Q: What does r²SCAN give for Cu6Ba2P5 (space group I4/mmm, #139)?
A: The volume per atom is 18.0 A^3/atom.

Q: What does r²SCAN give for ZnYSi (space group P-6m2, #187)?
A: The modulus of rigidity is 71.9 GPa, the Young's modulus is 171 GPa, the Poisson's ratio (μ) is 0.19, the mass density is 5.15 g/cm³, the inverse volume compressibility is 90.1 GPa and the A^U is 0.12.

Q: What does HSE give for SnTiScN (space group P63mc, #186)?
A: The calculated band gap including spin-orbit coupling is 0.00 eV.

Task: estimate the r²SCAN result for U3RhRb2O12 (space group R-3m, #166).
Answer: net magnetic moment μ 0.00 Bohr magnetons per atom